Tl3AsSe2S in Cm, +2.25% biaxial strain in the (001) plane by PET-OMat-S (machine-learned potential) -> strain energy per atom 0.927 meV atom⁻¹, average of the two in-plane principal stresses (tension taken as positive) 0.198 GPa
TiSnS2Se2 in Cm, -1.2% uniaxial strain along [100] by PET-OMat-S (machine-learned potential) -> strain energy per atom 0.552 meV atom⁻¹, uniaxial stress (tension positive) -0.588 GPa
trigonal ordered W0.5Mo0.5Se2 in P-3m1, trigonal, biaxial ε∥ = +1%, (0001) plane by PBE+D3(BJ) -> strain energy per atom 2.524 meV atom⁻¹, average of the two in-plane principal stresses (tension taken as positive) 2.196 GPa
ideal beta-cristobalite O2Si, -2.4% strain applied along the [001] axis by non-SCC DFTB (tight binding) -> strain energy per atom 2.455 meV atom⁻¹, uniaxial stress (tension positive) -1.955 GPa
orthorhombic AlInMgO4 in Imma, orthorhombic, +1% strain applied along the [001] axis by SevenNet-0+D3(BJ) (machine-learned potential) -> strain energy per atom 0.482 meV atom⁻¹, uniaxial stress (tension positive) 1.389 GPa
rock-salt CaSe in Fm-3m, +3.38% shear strain between [001] and [110] by GGA-PBEsol -> strain energy per atom 2.445 meV atom⁻¹, shearing stress 0.916 GPa
rhombohedral ordered MgSn0.5Si0.5O3 in R3, rhombohedral, under uniaxial strain of +3% in the [0001] direction, other dimensions fixed by MACE-MPA-0 (machine-learned potential) -> strain energy per atom 6.768 meV atom⁻¹, uniaxial stress (tension positive) 6.729 GPa
Ta3Ti2WN6 in P3, -1.2% biaxial strain in the (0001) plane by CHGNet 0.3.0 (machine-learned potential) -> strain energy per atom 3.443 meV atom⁻¹, average of the two in-plane principal stresses (tension taken as positive) -4.437 GPa
Zn2Hg2S3Se in Pmm2, +0.8% uniaxial strain along [100] by SevenNet-l3i5+D3(BJ) (machine-learned potential) -> strain energy per atom 0.238 meV atom⁻¹, uniaxial stress (tension positive) 0.396 GPa
Al3As2Sb in I-4m2, +2% biaxial strain in the (001) plane by r²SCAN -> strain energy per atom 6.387 meV atom⁻¹, average of the two in-plane principal stresses (tension taken as positive) 2.006 GPa
orthorhombic CoFe3Ni4Pt4 in Pmm2, orthorhombic, under uniaxial strain of +2% in the [100] direction, other dimensions fixed by PET-OMat-S (machine-learned potential) -> strain energy per atom 3.773 meV atom⁻¹, uniaxial stress (tension positive) 4.779 GPa
PtSe2Te2Ti, freestanding sheet, uniaxial Δa/a0 = +4% at fixed transverse dimensions, with a the shortest lattice vector by r²SCAN -> strain energy per atom 11.01 meV atom⁻¹, 2D uniaxial stress σ (positive in tension) 2.364 N/m
w-AlN, under uniaxial strain of +2.4% in the [11-20] direction, other dimensions fixed by GGA-PBEsol -> strain energy per atom 6.768 meV atom⁻¹, uniaxial stress (tension positive) 8.649 GPa
monoclinic ordered Sn0.5Ge1.5SiN4 in Pm, monoclinic, -0.75% strain applied along the [100] axis by MACE-MPA-0 (machine-learned potential) -> strain energy per atom 0.323 meV atom⁻¹, uniaxial stress (tension positive) -1.035 GPa
cubic F2Sr in Fm-3m, cubic, biaxial ε∥ = -1.2%, (110) plane by GGA-PBEsol -> strain energy per atom 2.256 meV atom⁻¹, average of the two in-plane principal stresses (tension taken as positive) -1.580 GPa
monoclinic Ge4HfO16Si2Sn in Cm, monoclinic, biaxial ε∥ = -1%, (100) plane by PET-OMAD-S (machine-learned potential) -> strain energy per atom 3.047 meV atom⁻¹, average of the two in-plane principal stresses (tension taken as positive) -5.132 GPa
MgCdZn2O4 in Amm2, +1.6% uniaxial strain along [010], other dimensions held by PET-OMat-S (machine-learned potential) -> strain energy per atom 1.579 meV atom⁻¹, uniaxial stress (tension positive) 2.224 GPa
CuSe in Cmcm, -1.6% biaxial strain in the (001) plane by PET-OMAD-S (machine-learned potential) -> strain energy per atom 6.265 meV atom⁻¹, average of the two in-plane principal stresses (tension taken as positive) -3.444 GPa
rhombohedral ordered Mg0.5Zn0.5O in R-3m, rhombohedral, -3% strain applied along the [0001] axis by LDA -> strain energy per atom 7.733 meV atom⁻¹, uniaxial stress (tension positive) -8.758 GPa
Ti7CN6 in R-3m, +2.4% uniaxial strain along [0001] by PET-OMat-S (machine-learned potential) -> strain energy per atom 6.409 meV atom⁻¹, uniaxial stress (tension positive) 8.980 GPa
zinc-blende CdTe in F-43m, cubic, +2.4% strain applied along the [111] axis by r²SCAN -> strain energy per atom 3.061 meV atom⁻¹, uniaxial stress (tension positive) 1.257 GPa
monoclinic Cl4Zr in P2/c, monoclinic, under uniaxial strain of +2.4% in the [100] direction, other dimensions fixed by PET-MAD-S 1.6+D3(BJ) (machine-learned potential) -> strain energy per atom 0.964 meV atom⁻¹, uniaxial stress (tension positive) 0.419 GPa
Pt3Pd in Cmmm, +1% uniaxial strain along [100], other dimensions held by CHGNet 0.3.0 (machine-learned potential) -> strain energy per atom 1.333 meV atom⁻¹, uniaxial stress (tension positive) 2.576 GPa
cubic ordered Ge0.125Si0.875 in P-43m, cubic, biaxial ε∥ = -0.75%, (001) plane by GGA-PBE -> strain energy per atom 1.208 meV atom⁻¹, average of the two in-plane principal stresses (tension taken as positive) -1.255 GPa
monoclinic ordered InTe0.25Se0.25S0.5 in Pm, monoclinic, biaxial ε∥ = -1.5%, (001) plane by MACE-MPA-0 (machine-learned potential) (remark: doubtful: it relaxed to a cell whose proportions differ from the given one's by over 8%) -> strain energy per atom 1.584 meV atom⁻¹, average of the two in-plane principal stresses (tension taken as positive) -0.612 GPa
trigonal Mo3S5Se3Ta in P3m1, trigonal, +3% biaxial strain in (0001), no Poisson relaxation by PET-OMat-S+D3(BJ) (machine-learned potential) -> strain energy per atom 25.36 meV atom⁻¹, average of the two in-plane principal stresses (tension taken as positive) 6.918 GPa
MoS3Se3W2, freestanding sheet, ε_biax = +2% in plane by PET-MAD-S 1.6 (machine-learned potential) -> strain energy per atom 12.08 meV atom⁻¹, avg. in-plane σ2D (tension > 0) 3.045 N/m
tetragonal ordered PbZr0.5Hf0.5O3 in P4mm, tetragonal, biaxial ε∥ = +0.5%, (001) plane by MACE-MPA-0 (machine-learned potential) -> strain energy per atom 0.505 meV atom⁻¹, average of the two in-plane principal stresses (tension taken as positive) 1.091 GPa
rhombohedral BiCl6Li in R-3, rhombohedral, +2% strain applied along the [0001] axis by GGA-PBE -> strain energy per atom 0.620 meV atom⁻¹, uniaxial stress (tension positive) 0.362 GPa
1T-HfS2, under +2.25% shear between [1-100] and [11-20] by PBE+D3(BJ) -> strain energy per atom 2.042 meV atom⁻¹, shearing stress 1.349 GPa
monoclinic ordered PbS0.5Se0.25Te0.25 in P2/m, monoclinic, biaxial ε∥ = -1%, (001) plane by GGA-PBE -> strain energy per atom 1.415 meV atom⁻¹, average of the two in-plane principal stresses (tension taken as positive) -0.732 GPa
Ta2Nb2MoC5 in R-3m, +2% biaxial strain in the (0001) plane by PET-MAD-S 1.6 (machine-learned potential) -> strain energy per atom 10.03 meV atom⁻¹, average of the two in-plane principal stresses (tension taken as positive) 7.726 GPa